SrEuGe$_2$N$_4$ [I$\bar{4}$, tetragonal] by HSE => calculated E$_g$^dir 2.58 eV
Yb2HfH8 [Imm2] by HSE => calculated E$_g$^dir 1.49 eV, calculated band gap in the presence of spin-orbit coupling 0.80 eV, calculated spin-orbit-corrected direct band-gap energy 1.01 eV